Computed values

the reaction HCHO* → HCO* + H* on Rh(111) precovered with 1.9 (MeCp) per nm², 1.57 nm² cell by rev-vdW-DF2 (remark: this method missed its lab check on clean surfaces' barriers) => activation energy (E_a) relative to the adsorbed reactant state 0.06 eV, E_a of the reverse step, with the products adsorbed apart as the reference 0.63 eV
the reaction NH* → H* + N* on Mo(321) precovered with 14.4 NH per nm², 1.11 nm² cell by optB88-vdW//rev-vdW-DF2 (remark: the same calculation in rev-vdW-DF2 missed its lab check on clean surfaces' barriers; the layer rearranges into a higher form than its reference, and a lower one may exist; the search may have missed a lower arrangement of the layer) => activation energy (E_a) relative to the adsorbed reactant state 0.93 eV, E_a of the reverse step, with the products adsorbed apart as the reference 1.45 eV, change in apparent activation energy relative to the clean surface, both measured from the gas phase 0.81 eV
reaction dmap* → CH3CHCH2N(CH3)CH3* + O* on Al/Cu-terminated θ-CuAl2(101), dmap: 1-dimethylamino-2-propoxide by rev-vdW-DF2 (remark: this method missed its lab check; the barrier may be too low, as DFT didn't follow the whole path) => activation energy (E_a) relative to the adsorbed reactant state 1.14 eV
reaction Ru(Me-amd)2(CO)2* → Ru(Me-amd)(CO)2* + Me-amd* on Ru(0001) precovered with 15.7 Zn per nm², 1.59 nm² cell, Me-amd: N,N'-dimethylacetamidinate by rev-vdW-DF2 (remark: this method missed its lab check on clean surfaces' barriers; DFT didn't follow the whole path) => activation energy (E_a) relative to the adsorbed reactant state 0.55 eV, transition-state energy referenced to the vapor-phase reactant -0.03 eV
cyclo[C(CH3)CH(O)CHCHCH](ads) → MeCp(ads) + O(ads) on Ir(100) by optB88-vdW//rev-vdW-DF2 (remark: the same calculation in rev-vdW-DF2 missed its lab check) => activation energy (E_a) relative to the adsorbed reactant state 0.62 eV
Al(CH3)3* → Al(CH3)2* + CH3* on Al-terminated Ni2Al3(10-11) by RPBE//rev-vdW-DF2 (remark: the saddle has no imaginary mode on a rigid slab; the top lies below the separated reactants or products) => activation energy (E_a) relative to the adsorbed reactant state -0.01 eV, transition-state energy referenced to the vapor-phase reactant -0.39 eV
reaction Si3H8* → SiH3SiH2SiH2* + H* on Si-terminated PtSi(011) (axes b < a < c) precovered with 3.8 CH2CHCH2 per nm², periodic surface cell of 1.58 square nanometres by RPBE//rev-vdW-DF2 (remark: the saddle has no imaginary mode on a rigid slab; the reactant is unbound in this method, so this means little) => activation energy (E_a) relative to the adsorbed reactant state 1.44 eV
surface reaction SiH3CH3_ad → SiH2CH3_ad + H_ad on Si-terminated Mo3Si(110) in the presence of 5.9 coadsorbed I per nm², periodic surface cell of 1.35 square nanometres by optB88-vdW//rev-vdW-DF2 (remark: the same calculation in rev-vdW-DF2 missed its lab check on clean surfaces' barriers; the layer rearranges into a higher form than its reference, and a lower one may exist; getting through the layer probably has a higher barrier) => activation energy (E_a) relative to the adsorbed reactant state 0.68 eV, E_a of the reverse step, with the products adsorbed apart as the reference 0.18 eV, transition-state energy referenced to the vapor-phase reactant 0.38 eV